compound	space group	functional	result
MgZr$_6$Zn	Pm$\bar{3}$	DFT (r2SCAN)	λ at the reflectance dip 570 nm; reflectance at the dip 60 %
RbSnPSe4	P21/m	r2SCAN+rVV10	occupation n_4p per Rb atom 6.0; occupied Rb 4p band centre relative to the VBM -10.89 eV; occupation n_5s per Sn atom 1.9; occupied Sn 5s band centre relative to the VBM -5.22 eV; occupation n_5p per Sn atom 1.6; occupation n_3p per P atom 2.9
KAcTeSe	R3m	r2SCAN+rVV10 shifted to the HSE06 gap	RI (long-wavelength limit) 2.27; ε$_{inf}$ 5.17; index of refraction n for 589 nm light 2.44; double refraction at long wavelengths 0.107; birefringence at a wavelength of 589 nm 0.155; Abbe no. 9.2
C16H6AuCuF10N2	P1	r2SCAN+rVV10	average Cu Bader charge 0.78 e; average Au Bader charge 0.14 e; average C Bader charge 0.49 e; average N Bader charge -1.39 e; average H Bader charge 0.13 e; average F Bader charge -0.68 e
C30H28N2O14Zn3	P-1	r2SCAN+rVV10	average volume of nitrogen atoms by Bader partitioning 11.3 Å³; average volume of hydrogen atoms by Bader partitioning 5.6 Å³; average volume of zinc atoms by Bader partitioning 9.0 Å³; average volume of carbon atoms by Bader partitioning 9.6 Å³; average volume of oxygen atoms by Bader partitioning 15.0 Å³
Cs$_2$NpO$_4$(O$_2$)	Immm	hybrid DFT (HSE06)	calculated band gap 2.70 eV
C$_9$H$_{14}$O$_5$	P2$_1$	r2SCAN+rVV10	shortest H–O bond length 0.98 Å; shortest C–H bond length 1.09 Å; shortest C–O bond length 1.21 Å
CsTl$_2$MnBr$_6$	P2$_1$/c	r2SCAN+U+rVV10	occupation n_5p per Cs atom 6.0; occupied Cs 5p band centre relative to the VBM -7.38 eV; occupation n_6s per Tl atom 1.9; occupied Tl 6s band centre relative to the VBM -3.60 eV; occupation n_6p per Tl atom 0.9; occupation n_3d per Mn atom 5.1
K$_2$TlSbCl$_6$	R3	r2SCAN+rVV10	valence-band separation E$_{v1}$ − E$_{v2}$ 1.45 eV
CoFeTa4O12	Cmmm	r2SCAN+U	Weiss temperature -7.9 K
TaWPd$_6$	Pmm2	DFT (r2SCAN)	reflectance at 450 nm 58 %; reflectance at 550 nm 58 %; reflectance at 633 nm 57 %; reflectance at 650 nm 58 %
C12H14N2O10U	P-1	r2SCAN+rVV10	elastic modulus c$_{24}$ -1.9 GPa; elastic modulus c$_{25}$ -1.2 GPa; elastic modulus c$_{26}$ 0.6 GPa; elastic modulus c$_{34}$ 2.3 GPa; elastic modulus c$_{35}$ 2.0 GPa; elastic modulus c$_{36}$ 2.6 GPa
YNiRhGe$_2$	I$\bar{4}$m2	hybrid DFT (HSE06)	magnitude of the largest Ni magnetic moment within atomic spheres 0.70 Bohr magnetons; magnitude of the largest Rh magnetic moment within atomic spheres 0.24 Bohr magnetons
TaNiAu	Imm2	DFT (r2SCAN)	incompressibility 219 GPa
Rb$_3$PuF$_6$	C2	DFT (r2SCAN)	formation energy from the elements -3.40 eV per atom
NbAu$_3$	P4/mmm	DFT (r2SCAN)	CIELAB lightness L* 81; color coordinate a* -2; yellowness (b*) 16; metric chroma C*$_{ab}$ 17